Computed values

Compound & Space group & Functional & E$_g$ (r2SCANh) [eV] & E$_g$,dir − E$_g$ (r2SCANh) [eV] \\
\hline
Sr4Ni2O7 & Cmce & r2SCANh & 1.51 & 0.16 \\